Task: estimate the DFT-PBEsol result for orthorhombic NbMoSi<sub>4</sub> (Cmmm, orthorhombic).
Answer: lowest optical phonon at the zone centre (negative if imaginary) 182.2 cm⁻¹

Task: estimate the PET-OMat-S (machine-learned potential) result for tetragonal ordered ZrGe<sub>0.5</sub>Si<sub>0.5</sub>S (P-4m2, tetragonal) (-0.8% isotropic strain within the (001) plane).
Answer: lowest optical phonon at the zone centre (negative if imaginary) 131.3 cm⁻¹